crystal & symmetry & system & theory & result \\
\hline
Ni$_{3}$P (trinickel phosphide) & P1 & O replacing P, 1 in 8 & r²SCAN & density of states N(E) averaged over approximately E$_{F}$ ± 0.4 eV 0.694 states/eV per atom \\
ZnIr$_{4}$Fe & - & (110)-oriented slab, about 8 Å thick, with Os for the outermost Fe & PBEsol & E$_{vac}$ − E$_{F}$ 5.42 eV \\